An O atom (bonded to 1 In and 3 Zn at 1.95 to 2.26 Å) in amorphous 1:1:4 indium-gallium-zinc oxide (defect-free quenched configuration #4) was studied in LAK on r2SCAN geometries (remark: such values missed their lab check; a learned potential made the glass), where its C_Q (e²qQ/h) of ¹⁷O equals -2.05 MHz.
An O atom (bonded to 3 In and 1 Zn; 3.64 Å from the defect) at an O vacancy (charge 0; the missing O was bonded to 2 In and 1 Zn; nearest metals In at 1.7 Å, In at 1.9 Å, Zn at 2.1 Å, In at 3.4 Å and In at 3.5 Å) in amorphous 10:1:1 indium-gallium-zinc oxide was studied in HSE06 on r2SCAN geometries (remark: such values missed their lab check; a learned potential made the glass; it may ionize in a larger cell), where its C_Q (e²qQ/h) of ¹⁷O equals 2.08 MHz.
Within HSE06 on r2SCAN geometries, an O atom (bonded to 4 In at 2.10 to 2.46 Å) in amorphous 4:2:3 indium-gallium-zinc oxide (defect-free quenched configuration #2) (remark: such values missed their lab check; a learned potential made the glass) is found to have a C_Q (e²qQ/h) of ¹⁷O of 3.45 MHz.
An O atom (bonded to 3 In and 1 Ga; 3.89 Å from the defect) at an O vacancy holding one H (charge +1; as H on metal; the missing O was bonded to 1 In and 3 Ga; nearest metals Ga at 1.6 Å, Ga at 2.3 Å, In at 2.4 Å, Ga at 2.5 Å and Ga at 3.1 Å) in amorphous 1:3:2 indium-gallium-zinc oxide was studied in LAK on r2SCAN geometries (remark: such values missed their lab check; a learned potential made the glass), where its C_Q (e²qQ/h) of ¹⁷O equals -2.56 MHz.